First-principles data

Q: What does GGA-PBEsol give for ordered K0.5Rb0.5UO3 in Fm-3m, No. 225 ([111] axis strained uniaxially by +3%)?
A: The largest single-site spin moment (m_max) is 1.055 μ_B, the median of the energy distribution of optical transitions is 6.379 eV, the strain energy per atom is 5.813 meV/atom and the σ (uniaxial, tension positive) is 4.068 GPa.

Task: estimate the GGA-PBEsol result for CoLa2MgC in P4/mmm, No. 123.
Answer: single-crystal elastic constant C33 244.5 GPa, single-crystal elastic constant C44 39.18 GPa, Hill-averaged Poisson ratio 0.325, speed of sound (longitudinal, polycrystalline) 4.586 km s⁻¹, isotropic aggregate V_S 2.338 km s⁻¹ and Debye temperature (elastic) 282.2 K

Q: What does PET-OMAD-S (machine-learned potential) give for Zn3SeTe2 in C222, No. 21?
A: The V/N is 23.5 Å³/atom.

Task: estimate the r²SCAN+D3(BJ) result for YOI (yttrium oxyiodide) in R-3m, No. 166.
Answer: electron band mass 1.24 m0

Q: What does SevenNet-0 (machine-learned potential) give for Pt3Mo in Pm-3m, No. 221?
A: The V/N is 15.7 Å³/atom.

Task: estimate the mTASK result for Bi2SiN2O2 in P-3m1, No. 164.
Answer: direction-averaged hole mass m_h (harmonic mean) 1.249 m0 and median of the energy distribution of optical transitions 6.216 eV

Q: What does MACE-MPA-0 (machine-learned potential) give for InLa2Te in R-3m, No. 166 (R-3m site ordering)?
A: The V/N is 34.9 Å³/atom.

Task: estimate the vdW-DF2 result for In2Sn2Te5 in P-3m1, No. 164.
Answer: V/N 37.2 Å³/atom

Task: estimate the r²SCAN+D4 result for Na2SeCl2Br4 in I4/m.
Answer: calculated smallest direct gap 2.609 eV

Q: What does r²SCAN give for Zn2WZr5 in I4/mmm, No. 139 (keeping the Ti5WZn2 lattice)?
A: The ⟨d_NN⟩ is 2.729 angstrom and the mean distance between the zirconium site and the 14 closest atoms is 2.934 angstrom.

Task: estimate the GGA-PBEsol result for ordered Mg0.5Cd0.5BeSe2 in P3m1, No. 156.
Answer: static dielectric constant ε_0 8.8

Q: What does HSE give for Sc4SbTe3 in Cmmm, No. 65?
A: The DOS within ~0.4 eV of E_F is 0.489 states/eV per atom.

Q: What does r²SCAN+D3(BJ) give for O in Cmcm?
A: The median of the energy distribution of optical transitions is 2.387 eV.

Task: estimate the r²SCAN result for PtCo3Pd3Mn in P4mm, No. 99.
Answer: DOS within ~0.2 eV of E_F 0.656 states/eV per atom, degree of spin polarisation around E_F -58.09 % and largest single-site spin moment (m_max) 3.970 μ_B

Q: What does GGA-PBEsol give for TaAg2LiSe4 in C2, No. 5?
A: The E − E(P-42m ordering) is 177.5 meV/atom.

Q: What does HSE12s give for Pt2Mo in Immm, No. 71 (at 4 GPa)?
A: The DOS within ~0.2 eV of E_F is 0.489 states/eV per atom and the avg. Fermi velocity v_F is 6.476 10⁵ m/s.

Q: What does r²SCAN+rVV10 give for wurtzite beryllia ([1-100] axis strained uniaxially by -3.6%)?
A: The electron band mass is 0.60 m0.

Task: estimate the r²SCAN+D4 result for C5H4N2O3Se2 in P-1, No. 2 (remark: doubtful: it includes the strain energy of another functional's geometry).
Answer: formation energy -0.36 eV per atom

Q: What does PET-OMAD-S (machine-learned potential) give for ordered Hg0.5Zn0.5Se0.5Te0.5 in Pmn2_1, No. 31 ([100] axis strained uniaxially by +0.5%)?
A: The V/N is 28.0 Å³/atom.

Q: What does vdW-DF-C09 give for AgAlO2 in Pna21?
A: The calculated smallest direct gap is 0.986 eV.

Task: estimate the GGA-PBEsol result for FeZrSi in P4/nmm, No. 129.
Answer: formation energy -0.82 eV per atom

Task: estimate the GGA-PBEsol result for Ta16AgAu in C2/m.
Answer: DOS within ~0.4 eV of E_F 0.853 states/eV per atom

Q: What does rev-vdW-DF2 give for Ni2PtFe3 in Pmma, No. 51 (remark: doubtful: it includes the strain energy of another functional's geometry)?
A: The formation energy is -0.09 eV per atom.

Q: What does r²SCAN give for ZnHgPbTe3 in I4mm, No. 107?
A: The calculated band-gap energy is 0.00 eV.